Calculated properties

According to hybrid DFT (HSE06), a slab cut parallel to the (001) plane of NiPt (approximately 8 Å thick) has a calculated bandgap of 0.00 eV.
At the DFT (r2SCAN) level, neutral tantalum on the copper site (next to 3 Cu, 8 Ni and 1 Ta) in TaNi6Cu5 (space group P2/m, No. 10) (24-atom cell, μi = μi(pure element)) shows an energy of formation of -0.63 eV.